With DFT-r2SCAN, we obtain for Zn at the Σ3 (112)[1-10] symmetric tilt grain boundary in fcc Cu (substituting for Cu, 1.6 solute atoms per nm²) a d_min(Zn-Cu) of 2.52 Å, a zinc solute charge by Bader partitioning of 0.26 e and an expansion normal to the boundary relative to the clean boundary of 0.03 Å.